First-principles data

When GeSi$_5$ (Imm2) (at p = 6 GPa) is calculated with r²SCAN, the lowest Γ-point phonon frequency excluding acoustic modes (imaginary reported as negative) is 116.9 cm^-1, the average lattice thermal conductivity at 300 K is 70.06 W/m-K and the mean κ$_{lat}$ of the monoisotopic crystal at T = 300 K is 77.14 W/m-K.

We ran PBEsol on SrBiAsO$_6$ (P312) (+2.4% equibiaxial strain in (0001)) and found that its lowest Γ-point phonon frequency excluding acoustic modes (imaginary reported as negative) is 109.8 cm^-1.

When SrCaNCl (P$\bar{6}$m2) is calculated with r2SCAN+D4, the lowest Γ-point phonon frequency excluding acoustic modes (imaginary reported as negative) is 51.85 cm^-1, the mean clamped-ion dielectric constant is 4.303, the static refractive index n(0) averaged over directions is 2.074 and the birefringence Δn (n$_e$ − n$_o$) is -0.093.

When TiCu2 (P6/mmm) is calculated with r²SCAN, the lowest Γ-point phonon frequency excluding acoustic modes (imaginary reported as negative) is 80.46 cm^-1, the phonon-limited basal-plane resistivity at 300 K is 27.84 μΩ cm, the ρ$_{ph}$(300 K) along c is 16.34 μΩ cm, the electron-phonon coupling parameter is 0.529 and the electronic mean free path ℓ at 300 K is 4.379 nm.

We ran PBEsol on Y4AsP2Se (P2/m) (+1.5% biaxial strain in the (001) plane, other dimensions held) and found that its lowest Γ-point phonon frequency excluding acoustic modes (imaginary reported as negative) is 100.3 cm^-1.

When Ti2CSi (P63/mmc) is calculated with PET-OMAD-S (machine-learned potential), the lowest Γ-point phonon frequency excluding acoustic modes (imaginary reported as negative) is 122.3 cm^-1.

We ran r²SCAN on InAl$_5$Sb$_6$ (P3m1) (same cell size and shape as InGa$_5$Sb$_6$) and found that its lowest Γ-point phonon frequency excluding acoustic modes (imaginary reported as negative) is 28.75 cm^-1.

When InGa$_3$AsSb$_3$ (R3m) is calculated with PET-OMAD-S (machine-learned potential), the lowest Γ-point phonon frequency excluding acoustic modes (imaginary reported as negative) is 29.86 cm^-1.